## wurtzite-structure Al0.67Sc0.33N with 4.17% of its cation sites occupied by Y, stress-free, one quasi-random Al30Sc16Y2N48 cell, uniform polarization reversal through the layered hexagonal structure
DFT (LDA) results
spontaneous polarization Ps (half the switched charge along c): 103.1 μC cm⁻²

## aqueous [Al(C4H3O6)(H2O)3], octahedral, singlet, ligand bound by 1 alcohol O and 2 carboxyl O, protonated at alcohol O; ligand, in any protonation state: L-tartrate
ωB97M-V/SMD//B3LYP-D4 with no outer waters results
HOMO energy level (E_HOMO): -9.451 eV
orbital energy of the possibly diffuse LUMO: 0.533 eV
ΔG_solv (implicit solvent): -306.6 kJ/mol
dipole moment: 24.23 D

## In-Ga-Zn oxide (amorphous, 2:1:1 metal atomic ratio), O atom (neighbours Ga at 1.94 Å (which has 4 O), Zn at 2.06 Å (5 O), In at 2.07 Å (6 O), In at 2.23 Å (5 O)), defect-free, quenched sample 4, 1 eV broadening, energy scale calibrated to ZnO's measured peak
r²SCAN with half a core hole results
remark: such values missed their lab check; a learned potential made the glass
leading-edge position of the O K-edge XAS at σ_abs = 0.25 Mb: 531.76 eV
absorption-weighted mean photon energy ⟨E⟩ at the O K edge from 528 to 548 eV: 539.10 eV
1st peak energy in O K-XANES (of 3 peaks): 533.9 eV
O K-edge NEXAFS peak energy (2nd peak out of 3): 537.5 eV
hν at O K-edge XAS peak 3 of 3: 540.0 eV

## In-Ga-Zn oxide (amorphous, 2:1:3 metal atomic ratio), Zn atom (with a share of the trapped electrons; neighbours O at 1.93, 2.03 and 2.17 Å; nearest metal Zn at 2.41 Å; 2.7 Å from the defect) at interstitial H (charge -1; as a hydroxyl; nearest metals Zn at 2.3 Å, Zn at 2.4 Å, Zn at 2.5 Å, In at 2.5 Å and Zn at 2.7 Å)
HSE06 ΔSCF on r²SCAN geometries results
remark: not checked against measurements; a learned potential made the glass; it may ionize in a larger cell; metals trap two of the electrons, and in HSE06 such forms are almost never as stable as charge +1; includes a lasting rearrangement of the glass; without the cell's charged background, about 0.2 eV higher per unit of positive charge
Zn 2p core-level binding energy shift relative to the Zn average in the defect-free film: -0.26 eV